DFT results

[DFT-PBE] ordered Ge₀.₂₅Si₀.₇₅O₂ in C2/m, (100) plane strained biaxially by -3%: hole mass (harmonic mean over directions) = 1.520 m_e, mean in-plane stress, positive in tension = -15.94 GPa
[rev-vdW-DF2] marcasite-type ruthenium diantimonide, (001) plane strained biaxially by +2%: lowest optical phonon at the zone centre (negative if imaginary) = 85.45 cm⁻¹
[PW91] MoSSe, two-dimensional structure: mean in-plane Young's modulus of the sheet = 87.38 N/m
[DFT-PBEsol] YSc₂InN₄ in I4/mmm: volume = 12.4 Å³ per atom